First-principles data

Task: estimate the GGA-PBEsol result for ordered Sn0.25Ge0.75Te (Cm, #8) (-1.5% biaxial strain parallel to (001)) (remark: doubtful: the gap is so narrow that the bands may be inverted).
Answer: mean electron mass 0.24 electron masses

Q: What does LDA give for GaSb (Pmmn) (remark: doubtful: it includes the strain energy of another functional's geometry)?
A: The energy of formation is 0.06 eV per atom.
Experiment gives GaSb (F-43m) a formation enthalpy of -43.9 kJ/mol (298 K).

Q: What does PET-OMat-S (machine-learned potential) give for HfN3TiZr (P3m1, #156) (+1% biaxial strain parallel to (0001))?
A: The energy relative to the unstrained cell is 2.890 meV/atom and the mean in-plane stress, positive in tension is 4.113 GPa.

Task: estimate the GGA-PBEsol result for AlLuO7Zr2 (Imma, #74).
Answer: calculated band gap 1.03 eV

Q: What does LDA give for Pb3Se2Te (C2/m, #12) (+2% equibiaxial strain in (001), other strain components zero) (remark: doubtful: the gap is so narrow that the bands may be inverted)?
A: The hole mass (harmonic mean over directions) is 0.106 m_e.

Q: What does optB88-vdW give for ordered Sn0.2Si0.8C (Cm, #8)?
A: The hole mass (harmonic mean over directions) is 0.625 m_e.

Q: What does GGA-PBEsol give for AlIn2N6Sc3 (P31m, #157) (keeping the Ga3AlIn2N6 lattice)?
A: The mean electron mass is 0.28 electron masses.

Task: estimate the HSE06@PBE result for Li2O6SnW (R3, #146).
Answer: calculated band gap 4.54 eV

Task: estimate the r2SCAN+rVV10 result for a nanosheet of ordered HfPtSe1.5S2.5 (strained +0.75% along both in-plane axes).
Answer: electron affinity 4.81 eV

Q: What does r²SCAN give for Ag3CuNi2Sn2 (P-4m2, #115)?
A: The density of states within about 0.2 eV of the Fermi level is 0.416 states/eV per atom.

Task: estimate the PET-OMat-S (machine-learned potential) result for Co3MgO4 (Amm2, #38) (remark: not the ground state).
Answer: shear modulus (Hill average) 27.60 GPa, Young's modulus (Hill average) 76.61 GPa, Poisson's ratio (Hill average) 0.388, longitudinal speed of sound in a polycrystal 5.941 km/s, transverse speed of sound in a polycrystal 2.542 km/s and elastic Debye temperature 364.8 K

Task: estimate the SevenNet-l3i5 (machine-learned potential) result for K2NiO2 (I4/mmm, #139) (-3.6% equibiaxial strain in (001), other strain components zero).
Answer: energy relative to the unstrained cell 13.22 meV/atom and mean in-plane stress, positive in tension -3.017 GPa